| Compound | Space group | Case | Method | Result |
|---|---|---|---|---|
| Pd3Cu5 | Cmmm | neutral Cu vacancy (site 2 of 3), 32-atom cell, Cu-rich | r2SCAN meta-GGA | defect formation energy 1.23 eV |
| Pt7SnSb2 | I4/mmm | - | GGA-PBEsol | formation enthalpy -0.31 eV atom⁻¹ |
| Sc2Se(10-11) | P63/mmc | 8.9 Å thick film | HSE12s | calculated energy gap 0.00 eV |
| SrMgCu2 | P63/mmc | neutral Mg on the Cu site, 32-atom cell, chemical potentials of the pure elements | GGA-PBEsol | defect formation energy 0.43 eV |